freestanding (110)-oriented film of TiO₂ in the α-PbO₂ structure (Pbcn, 4 cation layers thick), bare slab, Miller indices for a 4.5 × 5.5 × 4.9 Å cell | r2SCAN on r2SCAN+rVV10 geometries (remark: not checked against measurements; these methods wrongly put other TiO2 phases below rutile) | energy above the bulk P42/mnm rutile phase 298.5 meV per cation | excess energy of the underlying bulk polymorph over bulk rutile (P42/mnm) -19.5 meV per cation